With transition-state theory on ωB97M-V//r2SCAN+rVV10, we obtain for the reaction [C5H13O2Si]* + Ru(tmm)(CO)3 → [C5H13O2Si]Ru(tmm)(CO)2* + CO (Ru(tmm)(CO)3 = tricarbonyl(trimethylenemethane)ruthenium) at a full inhibitor layer of trimethoxy(propyl)silane (bound by Si(nPr)(OMe)3 + H* → SiC5H13O2* + CH4O; 2.8 per nm²), less one molecule per cell, on amorphous SiO2 surface with an OH density of 4.1 nm⁻² (1.45 nm² supercell, gas pressure 10 Pa) (remark: not checked against measurements; an unconfirmed saddle; one patch of a glass that a learned potential made; the slab has a lower form; with estimated vibrations) a log10(net TOF / s⁻¹) at 150 °C, without competing reactions of -15.4, a log10(net TOF / s⁻¹) at 250 °C, without competing reactions of -12.8 and a log10(net TOF / s⁻¹) at 350 °C, without competing reactions of -11.0.